DFT results

1. InGaZnO4 [P2/m], interstitial F next to interstitial H, with its cations ordered, net spin 1 μB at charge +1 and 0 μB at charge 0: r2SCAN (remark: the same atoms are lower as another defect; one charge would lose its carrier to a band; from an extrapolated curve; such values missed their lab check) E_rel (q = +1, from the q = 0 geometry) 0.87 eV, Huang–Rhys factor in charge state +1, starting from the geometry of charge state 0 36
2. amorphous SiO2 surface bearing 4.1 Si-CH3 groups per square nanometer, etch step (*O)3Si(CH3) + HF(g) + NH3(g) → (*O)3SiF + CH4(g) + NH3(g) (HF replacing CH3, with NH3 as the proton's relay), reacting Si initially has nearest neighbors O at 1.62, 1.64 and 1.67 Å and C at 1.85 Å and loses its bond to the one at 1.85 Å, 1.45 nm² cell: r²SCAN+rVV10 (remark: not checked against measurements; may include the release of crowding strain; one patch of a glass that a learned potential made; one site of one small amorphous model) overall reaction energy (isolated reactants to isolated products) -1.70 eV, reaction energy from separated reactants to adsorbed products -2.13 eV, E_des (both gaseous products together) 0.43 eV